DFT results

amorphous indium-gallium oxide (1:5 In:Ga), O atom (bonded to 1 In and 3 Ga; 2.37 Å from the defect) at interstitial H (charge -1; as H on metal; nearest metals Ga at 1.7 Å, In at 1.8 Å, Ga at 2.3 Å, In at 2.8 Å and Ga at 3.6 Å) by LAK on r²SCAN geometries (remark: such values missed their lab check; a learned potential made the glass; usually not the lowest form at this charge) -> quadrupole coupling C_Q of ¹⁷O 2.72 MHz